normal Al-O bond in the near-interface region of Al2O3 on Si(001), 1.8 Å into the amorphous Al2O3 from interface 1, the upper (001) face of Si against Al2O3, total charge 0, reaction: Al-O + H2O → Al-OH + H-O by HSE06 (remark: one path at one site in one model; an end point may not be fully relaxed; the path dips below its start; not checked against measurements) → initial-state energy relative to the isolated neutral site and gas-phase H2O 0.20 eV
hydrogen-terminated GaN(0001) surface, reaction B(C2H5)3(g) + H* → B(C2H5)2* + C2H6(g) (exchange with a surface group; the molecule's C atom bonds to the surface group's H atom, and the rest of the molecule stays on the surface) at a surface Ga atom, H on three top atoms in four, 1.05 nm² cell by RPBE//r²SCAN+rVV10 (remark: not checked against measurements) → E_ads before reaction (negative = bound) 0.46 eV, ΔE_rxn from the separated reactants to the separated products 0.69 eV, pre-desorption reaction energy, from separated reactants to adsorbed products 1.03 eV, desorption energy of the volatile product -0.34 eV
gas-phase formation of SiHI2OCH2CH3 and H2 from SiH2I2 and CH3CH2OH by protonolysis by transition-state theory with Eckart tunneling on r²SCAN-D4//ωB97X-D3(BJ) (remark: the same calculation in ωB97M-V missed its lab check on rates) → log10 of the high-pressure-limit rate constant (cm³ molecule⁻¹ s⁻¹) at 100 °C -28.2, log10 of the high-pressure-limit rate constant (cm³ molecule⁻¹ s⁻¹) at 200 °C -25.6, log10 of the high-pressure-limit rate constant (cm³ molecule⁻¹ s⁻¹) at 300 °C -23.8, log10 of the high-pressure-limit rate constant (cm³ molecule⁻¹ s⁻¹) at 400 °C -22.4
clean monoclinic HfO2(-111) surface, C atom (bonded to 3 H and Pt; one of 2 alike) of intact adsorbed Pt(MeCp)Me3, coverage 0.76 per nm² by r²SCAN on r²SCAN+rVV10 geometries → ground-state QTAIM charge of C -0.05 e, atoms-in-molecules (AIM) charge on C with the core vacancy present and its charge counted -1.01 e, number of electrons gained by the adsorbate on core-hole formation from Bader analysis, which overestimates the charge transfer 0.09, CLS_max − CLS_min for C 1s over like atoms (initial state) 0.24 eV
a shorted capacitor of wurtzite Al0.67Sc0.33N (0001) between Mo(110) electrodes, 8 cation planes thick, ordered alloy with zigzag chains of the rarer cation, at +1% biaxial strain, bcc Mo strained to fit the film, abrupt single-domain model by r²SCAN+rVV10 (remark: this method missed its lab check; includes any change in the interface's bonding) → ΔφBn on switching P from pointing toward the electrode to pointing away from it -0.31 eV, eff. screening length -0.014 Å
alpha-Al2O3 (R-3c), Si on Al's site next to a vacancy of Al, charge 0, C3 symmetry, atom: the defect's Si, with 6 O as neighbours by RPBE at r²SCAN's lattice → highest single-atom vibrational wavenumber with all other atoms frozen 502 cm^-1
amorphous indium gallium zinc oxide with an atomic ratio of In:Ga:Zn = 2:1:2, O atom (bonded to 1 Ga and 2 Zn; to 1 Ga and 3 Zn without the defect; 3.22 Å from the defect) at an O vacancy holding two H (charge +2; as one H on metal and a hydroxyl; the missing O was bonded to 1 In, 1 Ga and 1 Zn; nearest metals Ga at 1.7 Å, In at 2.3 Å, Zn at 2.4 Å, In at 3.3 Å and Zn at 3.4 Å) by HSE06 on r²SCAN geometries (remark: such values missed their lab check; a learned potential made the glass) → ¹⁷O quadrupolar coupling constant C_Q -4.45 MHz
β-gallium oxide, Se_{O} defect, on the O site with 3 Ga neighbours at a mean 1.91 Å, net spin 1 μB at charge +1 and 0 μB at charge 0 by DD-r²SCAN (remark: one charge is never the lowest (negative U); the host also self-traps holes; such values missed their lab check) → classical (Franck-Condon) emission energy for radiative hole capture at charge 0 1.09 eV, vertical photoionization energy for hole emission from charge state +1 3.20 eV